| crystal | symmetry | functional | result |
|---|---|---|---|
| BaSrAg2Bi2 | P-3m1 | r2SCAN+rVV10 | stiffness coefficient c11 102 GPa; stiffness coefficient c12 37.4 GPa; stiffness coefficient c13 21.1 GPa; stiffness coefficient c33 47.9 GPa; stiffness coefficient c44 25.0 GPa; stiffness coefficient c14 4.9 GPa |
| Y₆P₃Se₂S | C2/m, monoclinic | r2SCAN | stiffness coefficient c46 -9.2 GPa |